[r²SCAN] a-InGaZnO4 at a low density of 4.75 g/cm³, O atom (bonded to 1 In and 2 Zn at 1.90 to 2.08 Å), defect-free, melt-quenched sample 3 (remark: such values missed their lab check; a learned potential made the glass): NQCC C_Q for ¹⁷O = 3.98 MHz, quadrupolar asymmetry = 0.08